Computed values

Task: estimate the ωB97M-V//ωB97X-D3(BJ) result for the gas-phase dissociative electron attachment e⁻ + HfCp(OH) → Hf(OH) + Cp⁻ (remark: not checked against measurements; spin-contaminated).
Answer: thermochemical threshold energy at 0 K 2.53 eV

Q: What does r²SCAN+rVV10 give for a bilayer of WSSe (S-W-Se from the bottom) on WSSe (Se-W-S from the bottom) in AbA BaB stacking (site order: bottom to top, uppercase = anion) (remark: not checked against measurements)?
A: The theoretical band gap is 1.3 eV.